Q: What does DD-PBE0 on HSE06 geometries give for Mn on Ga's site in InGaZnO4 in P2/m (Ga and Zn ordered in rows, charge -1, spin 5/2, about Cs symmetry, nucleus: In with 6 O at 2.17 to 2.23 Å, 3.66 Å from the atom with the most spin)?
A: The NQCC of ¹¹⁵In is 185 MHz and the local spin population from Voronoi analysis is 0.002 electrons.